Calculated properties

When a surface Hf atom (bonded to 7 O, and to N of the adsorbate; 1.8 Å below the adsorbate-free surface's top heavy atom) beside intact adsorbed NH on hydroxylated monoclinic HfO2(-111) surface (2.3 terminal OH/nm², 2.3 bridging OH/nm²) (coverage 0.76 per nm²) is calculated with HSE06 ΔSCF on r²SCAN+rVV10 geometries (remark: its lab check passed, but had no case like this; less sure for a transition metal in a compound), the Hf 4f7/2 binding energy shift relative to the substrate peak is 0.13 eV.